Computed values

RPBE ΔSCF on r2SCAN+rVV10 geometries run on p(2×1)-O/Mo(110) (0.5 ML, threefold hollow), surface Mo atom (bonded to 2 O and 10 Mo, and to N of the adsorbate; 1.1 Å below the adsorbate-free surface's top heavy atom; one of 2 alike) beside reacted Ta(NMe2)5 (split into C8H24N4Ta (on Mo and O) and C2H6N (on Mo)), surface coverage 0.89 nm⁻² (remark: its lab check passed, but had no case like this; other products may be lower) finished: Mo 3d5/2 core-level binding energy relative to EF (calibrated against one experimental peak) = 228.28 eV, ΔEB(Mo 3d5/2) relative to the substrate line = 0.38 eV